First-principles data

According to rev-vdW-DF2, the transition state for diffusion of B into the Si-terminated tetragonal MoSi2(112) surface (1.2 B/nm², most stable subsurface site at depth ≤ 2.15 Å ↔ most stable site at depth 2.15–4.3 Å) has a height of B relative to the top atomic plane of the clean surface of -1.44 Å, a B–Si NN distance of 1.96 Å, a B–Mo NN distance of 2.29 Å and a q_Bader(B) of -1.47 e. According to rev-vdW-DF2, an interstitial B atom in the subsurface layers of the Ni/Si-terminated NiSi(111) slab (axes b < a < c, 1.3 B atoms/nm², most stable site up to 2.15 Å deep) has a height of B relative to the top atomic plane of the clean surface of -1.04 Å, a B–Si NN distance of 2.00 Å, a B–Ni NN distance of 2.06 Å and a q_Bader(B) of -0.97 e. At the rev-vdW-DF2 level, substitutional B on the Ni site 3.8 Å below the Ni-terminated δ-Ni₂Si(100) surface (b < a < c setting, B relaxes off-site) shows a height of B relative to the top atomic plane of the clean surface of -1.93 Å, a distance of B from the ideal lattice position of 1.85 Å, a B–Ni NN distance of 2.05 Å, a B–Si NN distance of 2.26 Å, a q_Bader(B) of -0.23 e and a maximum host-atom displacement Δr_max of 0.85 Å. According to rev-vdW-DF2, B in place of one Al atom 4.7 Å below the Al-terminated θ-CuAl2(001) surface (B relaxes off the site) (remark: run without spin, though it may be magnetic) has a height of B relative to the top atomic plane of the clean surface of -4.66 Å, a distance of B from the ideal lattice position of 1.24 Å, a B–Al NN distance of 2.20 Å, a B–Cu NN distance of 2.41 Å, a q_Bader(B) of -1.86 e and a maximum host-atom displacement Δr_max of 0.11 Å. According to rev-vdW-DF2, the TS for B penetration into the Al/Sc-terminated Al₃Sc(111) surface (B at 1.1 at./nm², between its strongest binding sites on the surface and within 2.15 Å below it) has a height of B relative to the top atomic plane of the clean surface of -0.85 Å, a B–Al NN distance of 2.10 Å, a B–Sc NN distance of 2.35 Å and a q_Bader(B) of -2.05 e. At the rev-vdW-DF2 level, a single B-for-Al substitution in the surface plane of NiAl(110) with mixed Al/Ni termination shows a height of B relative to the top atomic plane of the clean surface of -0.49 Å, a distance of B from the ideal lattice position of 0.49 Å, a B–Ni NN distance of 2.13 Å, a q_Bader(B) of -0.26 e and a maximum host-atom displacement Δr_max of 0.34 Å. According to rev-vdW-DF2, B in place of one Si atom 3.0 Å below the Co/Si-terminated CoSi(100) surface has a height of B relative to the top atomic plane of the clean surface of -3.01 Å, a distance of B from the ideal lattice position of 0.07 Å, a B–Co NN distance of 2.13 Å, a q_Bader(B) of -0.14 e and a maximum host-atom displacement Δr_max of 0.17 Å. At the rev-vdW-DF2 level, a single B dopant replacing a host atom 1.2 Å under the Cu(110) surface (B displaced from the lattice site after relaxation) (remark: a whole plane shifted sideways, so it may depend on the slab's size) shows a height of B relative to the top atomic plane of the clean surface of -0.20 Å, a distance of B from the ideal lattice position of 1.19 Å, a B–Cu NN distance of 2.05 Å, a q_Bader(B) of -0.12 e and a maximum host-atom displacement Δr_max of 0.66 Å.